Task: estimate the DFT (r2SCAN) result for the Ni-Cu compound NiCu$_4$ (space group I4/m).
Answer: volume per atom 11.2 Å³/atom

Task: estimate the hybrid DFT (HSE06) result for LaYCu2In6 (space group Amm2).
Answer: volume per atom 23.4 Å³/atom

Q: What does DFT (LDA) give for the Zr-Zn-Sn compound Zr$_6$ZnSn (space group Pm-3)?
A: The formation enthalpy is -0.29 eV/atom.

Task: estimate the DFT (PBEsol) result for anti-CdI2-type dititanium oxide (space group P-3m1) (+4.5% [11-20]/[1-100] shear strain).
Answer: lowest ω$_{opt}$(Γ) (< 0 if imaginary) 144.0 cm^-1

Q: What does DFT (PBEsol) give for ordered Cd$_{0.5}$Zn$_{0.5}$S$_{0.75}$Se$_{0.25}$ (space group Pm) (keeping the Mg$_2$Zn$_2$S$_3$Se lattice) (remark: without LO-TO splitting)?
A: The highest Γ-point phonon frequency is 334 cm^-1.

Task: estimate the rVV10 result for MnGa2S4 (space group P-3m1) (remark: not the ground state; without LO-TO splitting).
Answer: highest Γ-point phonon frequency 383 cm^-1

Q: What does DFT (PBEsol) give for Cd2Zn4S3Se3 (space group P3m1)?
A: The formation enthalpy is -0.65 eV/atom.

Task: estimate the OFR2 result for the Hf-Fe-Ir-In compound HfFeIrIn (space group F-43m) (biaxially strained by -2.4% in the (110) plane).
Answer: density of states within about 0.2 eV of the Fermi energy 0.206 states/eV per atom, Fermi velocity averaged over the Fermi surface 2.296 10⁵ m/s, E(ε) − E(0) 24.25 meV per atom and mean in-plane stress (negative in compression) -10.61 GPa

Q: What does hybrid DFT (HSE06) give for lead metaniobate (space group C2/m)?
A: The formation enthalpy is -2.44 eV/atom.

Task: estimate the hybrid DFT (HSE06) result for CdK$_2$SiTe$_4$ (space group I-42m).
Answer: calculated direct gap E$_g$,dir 1.870 eV

Q: What does HSE03 give for the Pd-Cu-In compound Pd$_3$Cu$_2$In (space group P-6m2)?
A: The density of states within about 0.2 eV of the Fermi energy is 0.707 states/eV per atom.

Q: What does DFT (r2SCAN) give for MgSnSe2 (space group P3m1)?
A: The formation enthalpy is -0.88 eV/atom.